Computed values

C3 Ge1 Si2 (Cm), point defect V(C)^{×} (site 3 of 3), 54-atom supercell, referenced to the pure elements by r²SCAN+D3(BJ) -> ΔEf 2.53 eV